Calculated properties

[r²SCAN-D4 on a saddle from the learned potential OrbMol-v2] Ni(CO)₃ + N₂H₄ → Ni(NH₂)₂(CO)₃ (gas phase, oxidative addition) (remark: not checked against measurements; DFT didn't confirm this saddle): triplet-path TS energy relative to the isolated reactants (electronic, no ZPE) = 239.9 kJ mol⁻¹
[r²SCAN + defect scattering theory] PdAl (P213), interstitial N next to a vacancy of Al (remark: not checked against measurements; another form may be the real one): dilute-limit defect resistivity per at.% = 54.8 μΩ cm per at.%
[HSE06 on r²SCAN geometries] amorphous indium gallium zinc oxide with an atomic ratio of In:Ga:Zn = 3:2:1, H atom (neighbours In at 1.71 Å (which has 4 O); nearest O at 2.51 and 2.81 Å) at an O vacancy with one H 2.8 Å away (charge -1; as H on metal; the missing O was bonded to 4 In; the metals nearest to the vacant site are In at 1.7 Å, In at 2.0 Å, In at 2.2 Å, In at 2.4 Å and Ga at 3.4 Å) (remark: such values missed their lab check, which had only other elements; a learned potential made the glass; it may ionize in a larger cell; metals trap two of the electrons, and in HSE06 such forms are almost never as stable as charge +1): C_Q (e²qQ/h) of ²H = 0.063 MHz, EFG asymmetry parameter η = 0.04
[ωB97M-V/SMD//B3LYP-D4] intermediate in the aqueous cleavage of the Si-O bond of Si(C(CH3)3)(OH)2-OSiH3 (a cluster model of a low-k film or a silane's monolayer) by water (helped by H3PO4), 3 further explicit waters, etchant at 1 mol/L, associative path; at this point: adduct: Si–O(leaving group) Wiberg bond index = 0.38, net atomic charge of the silicon centre from intrinsic atomic orbitals = 1.74 e, IAO charge on the leaving O = -0.83 e
[RPBE//rev-vdW-DF2] RhCl(PF3)2 adsorbed on Rh(211) precovered with 11.2 B per nm², 1.78 nm² cell (remark: the same calculation in rev-vdW-DF2 missed its lab check on clean surfaces; the surface itself rearranges; a bond is so stretched that an adsorbate may be little more than its pieces; it may split as it lands): adsorption energy (negative values indicate binding) = -2.19 eV
[LC-ωPBE-D3(BJ)/SMD//B3LYP-D4] aqueous-phase Si–O bond cleavage by H2O in a Si(CH₃)₂F-OSiH₃ cluster model of low-k organosilicate glass, competing associative path, not the lowest found, 3 extra explicit waters, pure water (remark: this method missed its lab check): Δ‡G at 25 °C (greatest increase from the reactants or any preceding local minimum) = 104.4 kJ mol⁻¹
[r²SCAN] monoclinic HfO₂ (No. 14), S_O–Mg_Hf center, charge 0, on the O site with 3 Hf at 2.04 to 2.14 Å, atom: O with 1 S at 1.70 Å, 1 Mg at 2.10 Å and 2 Hf at 2.20 to 2.45 Å, 1.7 Å from the defect: O Bader charge q (ground state) = -1.23 e, Bader charge difference Δq of O (defective minus pristine crystal) = 0.06 e
[harmonic transition-state theory on RPBE//rev-vdW-DF2] SiH₃N(CH₃)₂(a) → N(CH₃)₂(a) + SiH₃(a) on Si-terminated CoSi₂(111) with 3.6 adsorbed CO per nm², surface cell area 1.12 nm² (remark: a lower path may have been missed; any barrier to entering the layer is left out; may be too fast, as any rise to the separated fragments isn't counted): log₁₀ of the reaction probability per gas-surface collision at 300 °C, without blocking by the layer = -16.0
[r²SCAN+rVV10] clean Ru(0001) surface, gain peak (mostly the C-H stretch of CH3 bonded to N; the 2nd highest in wavenumber of 3 such) in the infrared difference spectrum (after less before, reacting groups only, field normal to the surface, 20 cm-1 line width) of the step SiMe3* → SiMe2* + Me* (earlier: SiMe3(NMe2) dissociates at its bond to NMe2), cell area 1.0 nm² (remark: not checked against measurements; the product may have lower forms): IR intensity gain per cell, expressed as a single line of equal peak height = 1.8 km/mol
[rev-vdW-DF2] OH-terminated α-cristobalite SiO₂(101) with 4.9 single Si-OH groups per nm², band of the rock of CH2 bonded to C and O (the highest in wavenumber of 3 such; one mode per cell) at the reacting site after the step O-HfCl3* + glycol → O-HfCl2(OCH2CH2OH)* + HCl (earlier: HfCl4 binds at O-H and loses Cl as HCl), cell area 1.6 nm² (remark: such values missed their lab check in r2SCAN+rVV10; the product may have lower forms): harmonic frequency = 1088 1/cm
[PBEsol on HSE06 geometries] α-GaN, Sc_Ga–Mn_Ga center, charge +2, spin 1, about Cs symmetry, nucleus: Sc with 4 N at 2.04 to 2.14 Å, part of the defect, 3.18 Å from the atom with the most spin (remark: not checked against measurements): CQ(⁴⁵Sc) = -10.9 MHz
[r²SCAN with HSE06 band edges] Pb₂ZrTiO₆ (No. 160), Ir_Pb, Wyckoff 3a site with 9 O neighbours, mean distance 2.77 Å, under the most favourable growth conditions, Δμ_Ir = 0 eV and Δμ_Pb = -0.98 eV relative to the elemental phases (remark: a lower state may be missing; not checked against measurements): E_form at the VBM (q = +4) = -1.82 eV, E_form at the VBM (q = +3) = -0.94 eV, E_form at the VBM (q = +2) = -0.17 eV, E_form at the VBM (q = +1) = 1.16 eV, E_form at the VBM (q = 0) = 2.64 eV, E_form at the VBM (q = -1) = 4.45 eV
[r²SCAN] amorphous indium gallium zinc oxide with an atomic ratio of In:Ga:Zn = 2:3:1, O atom (bonded to 2 Ga and 1 Zn at 1.83 to 1.96 Å), melt-quench model no. 3, without defects (remark: such values missed their lab check; a learned potential made the glass): oxygen-17 quadrupolar coupling C_Q = 4.99 MHz, EFG asymmetry parameter η = 0.38
[HSE06 + one-dimensional multiphonon theory] diamond cubic Si (No. 227), Oᵢ–Au_Si center, μ_tot(q = 0) = 1 μB, μ_tot(q = -1) = 0 μB (remark: from an extrapolated curve; other routes probably dominate; such values missed their lab check badly, and real capture can be far faster): hole capture cross section by direct multiphonon emission at 300 K for the defect in charge state -1 = 3.9e-22 cm², hole capture cross section by direct multiphonon emission at 450 K for the defect in charge state -1 = 4.1e-20 cm², hole capture coefficient Cp at 300 K by direct multiphonon capture, initial charge state -1 = 6.1e-15 cm³/s, thermal activation energy of σp near 300 K, hole capture by the defect in charge state -1 = 0.31 eV
[LAK on r²SCAN geometries] GaP (F-43m) with Te on 6.25% of the P sites (1.5×10²¹ cm⁻³), periodic array of neutral dopants, at the undoped r2SCAN lattice, no spin-orbit coupling (remark: the same calculation in HSE06 missed its lab check; the sampled k-points may miss some valleys): Fermi energy measured from the top of the valence band = 2.505 eV, electron optical mass = 0.426 m_e, unscreened plasma frequency = 2.24 eV
[HSE06 (relaxed in HSE06)] H_i in a-In-Y-O (In:Y = 5:1), EF at the CBM, referenced to ½H₂ (remark: a learned potential made the glass; not checked against measurements): standard deviation of the formation energy over sites, charge state +1 = 0.26 eV, site-to-site spread (1σ) in the formation energy of the -1 state with only the hydride counted for the -1 state = 0.36 eV
[r²SCAN on HSE06 geometries] hafnon (HfSiO₄), V_O–Ti_Hf center, charge -2, spin 1, about Cs symmetry, nucleus: Si with 4 O at 1.58 to 1.65 Å, 3.16 Å from the atom with the most spin: atomic spin population (Voronoi partitioning) = 0.004 electrons
[HSE06 on r²SCAN geometries] Ga₂O₃ in the amorphous state, O atom (bonded to 3 Ga; 2.89 Å from the defect) at an O vacancy holding one H (charge -1; as H on metal; the missing O was bonded to 3 Ga; nearest metals Ga at 1.9 Å, Ga at 1.9 Å, Ga at 2.0 Å, Ga at 2.6 Å and Ga at 3.2 Å) (remark: such values missed their lab check; a learned potential made the glass; metals trap two of the electrons): oxygen-17 quadrupolar coupling C_Q = 4.76 MHz
[HSE06 on r²SCAN geometries] amorphous InGaZnO₄ quenched at 3 K/ps, In atom (bonded to 5 O at 2.03 to 2.28 Å), melt-quench model no. 6, without defects (remark: such values missed their lab check, which had only other elements; a learned potential made the glass): quadrupole coupling constant C_Q of ¹¹⁵In = 61 MHz
[transition-state theory on r²SCAN+rVV10] hydroxylated α-Al₂O₃(0001) surface bearing 15.3 bridging OH per nm², reaction O-H* + (O)2SiCl2* → (O)3SiCl* + HCl (later ligand exchange; following O-H* + SiCl4 → O-SiCl3* + HCl and then O-H* + O-SiCl3* → (O)2SiCl2* + HCl; the grafted Si is bonded to two O of the surface), 1.37 nm² supercell (remark: this method missed its lab check on barriers; the products lie above the transition state): log₁₀(k/s⁻¹) for barrier crossing at 100 °C = 7.2, log₁₀(k/s⁻¹) for barrier crossing at 200 °C = 8.4, log₁₀(k/s⁻¹) for barrier crossing at 300 °C = 9.1, log₁₀(k/s⁻¹) for barrier crossing at 400 °C = 9.6
[r²SCAN+rVV10] CaTiO₃ (perovskite, 8 f.u. cell, 2 Nd in place of Ca, 2 Al in place of Ti), single SQS cell, no applied stress, Pm space group (remark: not checked against measurements): CN_eff(Ca) = 8.1, largest deviation of Ca from its ideal lattice site = 0.28 Å, average bond length at the Ti sites = 1.946 Å, shortest Ti bond length = 1.887 Å, CN_eff(Ti) = 5.9, largest deviation of Ti from its ideal lattice site = 0.07 Å
[HSE06] V_As near the Al₂O₃/As-terminated In₀.₅Ga₀.₅As(001) interface, d = 6.8 Å from interface 1 on the In₀.₅Ga₀.₅As side, upper In₀.₅Ga₀.₅As (001) face with As termination contacting Al₂O₃, 2×Ga + 2×In coordination (remark: one site in one model; one charge is only metastable; the defect moves or rebonds away from this site; includes a wider rearrangement of the stack; not converged with the cell's size; this method missed its lab check): vertical transition level relative to the valence band maximum of In₀.₅Ga₀.₅As, q = -2 → -3 = 1.00 eV, E_rel (q: -2 → -3, after the vertical transition) = 0.27 eV, vertical transition level relative to the valence band maximum of In₀.₅Ga₀.₅As, q = -3 → -2 = 0.55 eV, E_rel (q: -3 → -2, after the vertical transition) = 0.18 eV, ΔQ (-2/-3) = 5.5 amu^½ Å
[HSE06] zinc-blende ZnTe, Co_Zn, μ_tot(q = 0) = 3 μB, μ_tot(q = -1) = 2 μB (remark: such energies were too low in their lab check): vertical luminescence energy for conduction-band electron capture, initial defect charge 0 = 0.49 eV, E_opt (vertical), electron photoionization to the conduction band from charge -1 = 0.81 eV, vertical photoluminescence energy for hole capture at charge -1 = 1.43 eV, vertical excitation energy from the VBM to the defect level, initial charge state 0 = 1.75 eV
[r²SCAN] amorphous Ga-Zn-O with Ga:Zn = 5:1, O atom (bonded to 3 Ga; 3.62 Å from the defect) at an O vacancy holding one H (charge +1; as H on metal; the missing O was bonded to 3 Ga; nearest metals Ga at 1.6 Å, Ga at 1.9 Å, Ga at 3.0 Å, Ga at 3.2 Å and Ga at 3.6 Å) (remark: such values missed their lab check; a learned potential made the glass; includes a lasting rearrangement of the glass): oxygen-17 quadrupolar coupling C_Q = 5.11 MHz, EFG asymmetry parameter η = 0.47